aqueous cleavage of the Si-O bond of Si(CH3)2-O in the ring Si(CH3)2O(SiH2O)2 (a cluster model of a low-k organosilicate) by HF, associative attack at 1 molar etchant, with 3 more water molecules included explicitly by PBE0-D3(BJ)/SMD//B3LYP-D4 (remark: this method missed its lab check) -> ΔG‡ at 25 °C (maximum rise in G from the reactants or any prior minimum) 92.1 kJ mol⁻¹, log10 of the Eyring rate constant per bond (s⁻¹) at 25 °C and 1 M etchant -3.3
splitting of SiH3SiH* into SiH3* and SiH* on the C54-TiSi2(111) surface with silicon as the outermost layer by r2SCAN+rVV10//rev-vdW-DF2 (remark: not checked against measurements) -> surface reaction energy ΔE, each adsorbate in its own cell -0.03 eV
surface of amorphous InGaZnO4, initially clean, with HF adsorbed at an areal density of 12.0 nm⁻², 1.16 nm^2 surface supercell by r2SCAN+rVV10 (remark: a rebuilt layer, which a real surface needn't reach; one patch of a glass that a learned potential made) -> ⟨q_Bader⟩ before modification, lifted surface O bonded to 2 added H -1.27 e, mean Bader charge after the modification, lifted surface O bonded to 2 H of the added atoms -1.24 e, O–Zn bond length before modification, averaged over the intact back bonds of raised surface O bonded to 2 added H 1.866 angstrom, avg. O–Zn backbond length, post-modification (intact bonds only, raised surface O with 2 added H attached) 1.979 angstrom
the reaction Al(C2H5)2I* → Al(C2H5)2* + I* on Al-terminated γ-TiAl(110) by r2SCAN+rVV10//rev-vdW-DF2 (remark: the same calculation in rev-vdW-DF2 missed its lab check; no saddle was found on the path; the slab's lower magnetic state isn't used; a reactant or product has no intact minimum; further bonds break past the saddle) -> proposed-path barrier height above the adsorbed initial state 0.00 eV, E_max(proposed path) − E(gas-phase reactant) -1.63 eV
gaseous NbCl2⁻, anion of: niobium dichloride by ωB97M-V//ωB97X-D3(BJ) (remark: a ground state's spin is unsure) -> 2S+1 (ground state) 3
reaction in which gaseous Ir(acac)(CO)2 and SiH2Cl2 swap ligands to produce gaseous IrH(CO)2 and SiHCl2OC(CH3)(CHC(CH3)(O)), acac: acetylacetonate by PW6B95-D3(BJ)//ωB97X-D3(BJ) (remark: not checked against measurements; the saddle lies below the separated products) -> singlet TS enthalpy relative to isolated reactants (T = 298 K) 86.9 kJ mol⁻¹
gas-phase dissociative ionization e⁻ + FeCp(SiH3)(CO)2 → FeCp(CO)2 + SiH3⁺ + 2 e⁻ by PBE0-D3(BJ)//ωB97X-D3(BJ) (remark: not checked against measurements; the double hybrid and the other functionals disagree) -> Eth (thermochemical, 0 K) 10.63 eV
interstitial O in amorphous In-Ga-Zn oxide (In:Ga:Zn = 5:1:6), at a site where it rests at charge 0 as a peroxide ion, with O bonded to Zn at 1.97 Å, Zn at 1.99 Å, and O bonded to In at 2.15 Å, In at 2.24 Å, Fermi level at the conduction band minimum, against ½O2 by DD-PBE0 (remark: a learned potential made the glass; not checked against measurements, and a related check on crystals missed; one site in one model) -> E_form, charge state 0 0.86 eV, E_form, charge state -2 -0.63 eV
bare tungsten(110), reaction HfI4 → HfI3* + I* at a full inhibitor layer of trimethoxy(propyl)silane (bound by Si(nPr)(OMe)3 → SiC5H13O2* + CH2O* + ½ H2; 2.0 per nm²), less one molecule per cell,, cell footprint 1.48 nm², gas pressure set to 10 Pa by transition-state theory on r2SCAN+rVV10 (remark: not checked against measurements; the product can fall back, so it assumes a further step that takes 1 s; the reference layer relaxed to a lower form; with estimated vibrations) -> log10 of net reaction events per site per second at 150 °C, disregarding competing reactions -3.8, log10 of net reaction events per site per second at 250 °C, disregarding competing reactions -2.9, log10 of net reaction events per site per second at 350 °C, disregarding competing reactions -2.3
In-doped Cu Σ5 (310)[001] symmetric tilt grain boundary (fcc), areal solute density 1/0.81 nm⁻² by RPBE (remark: only its sign in r2SCAN was checked against measurements) -> Rice-Wang strengthening energy per solute atom (positive = strengthening, negative = embrittling), solute in its most stable site on either fracture surface -0.21 eV
clean (111) surface of Rh, reaction SiH2Cl* → SiH2* + Cl* (further dissociation; following SiH2Cl2 → SiH2Cl* + Cl*; the grafted Si is bonded to three Rh of the surface), periodic surface cell, 0.99 nm² by rev-vdW-DF2//r2SCAN+rVV10 (remark: not checked against measurements; its electronic state is in doubt; r2SCAN+rVV10's magnetism here may be an artefact) -> activation energy from the start of the reaction path 0.06 eV, activation energy of the reverse reaction 0.51 eV
layered hexagonal AlN (constrained planar) with 8.33% of the cations replaced by B in complete columns along the c axis, σ = 0, Al44B4N48 supercell by PBEsol (remark: not checked against measurements) -> lattice constant a 3.230 angstrom, c 4.197 angstrom
(010)-oriented monoclinic HfO2 between two (001)-oriented TiN electrodes with O added at an areal density of 3.7 nm⁻², O atom (bonded to 1 Ti at 1.77 Å and 1 Hf at 1.93 Å with an angle of 145°; 2.9 Å from the defect's centre; 1.8 Å into the monoclinic HfO2(010) from the electrode's outer plane) at Al on Hf's site (3.3 Å into the monoclinic HfO2(010) from the electrode's outer plane) in a stack by PBEsol ΔSCF on r2SCAN geometries (remark: atoms' shifts narrowly missed their lab check; one small model of the interface; the shift's zero is unsure by a few tenths of an eV) -> ΔBE(O 1s) vs. the defect-free m-HfO2(010) mean at 3–5.5 Å from the metal -1.12 eV, initial-state O 1s binding-energy shift with respect to the mean peak position 3–5.5 Å from the metal in monoclinic HfO2(010) without the defect -0.48 eV, O 1s ΔBE, final-state part (ref. mean line 3–5.5 Å from the metal in defect-free m-HfO2(010)) -0.64 eV
amorphous indium-gallium oxide (3:1 In:Ga), O atom (bonded to 3 In at 2.02 to 2.08 Å), non-defective cell, melt-quench realization 1 by HSE06 on r2SCAN geometries (remark: such values missed their lab check; a learned potential made the glass) -> ¹⁷O C_Q 5.68 MHz
amorphous mixed oxide of indium, gallium and zinc in the atomic proportions 1:1:4, Zn atom (with a share of the trapped electrons; neighbours O at 1.92 and 1.97 Å; nearest metal Zn at 2.39 Å; 1.49 Å from the defect) at an O vacancy (charge 0; the missing O was bonded to 4 Zn; nearest metals Zn at 1.5 Å, Zn at 1.8 Å, Zn at 1.9 Å, Zn at 2.8 Å and Zn at 3.3 Å) by LAK ΔSCF on r2SCAN geometries (remark: not checked against measurements; a learned potential made the glass) -> Zn 2p core-level binding energy shift relative to the Zn average in the defect-free film 0.62 eV
alpha-quartz SiO2 (space group P3221), vacancy-B pair (Vac_O–B_Si), charge state +1, C1 symmetry by RPBE at r2SCAN's lattice -> interatomic distance d_B–O from the defect B, averaged over 3 adjacent O atoms 1.379 angstrom